First-principles data

At the r2SCAN+rVV10 level, a neutral As atom on N's site in clean InN(0001)-(2×2) surface with In adatoms (lateral cell area of 1.30 nm²) (remark: includes a rearrangement of the surface) shows a Bader charge of the As atom in the fourth atomic layer of -1.06 e.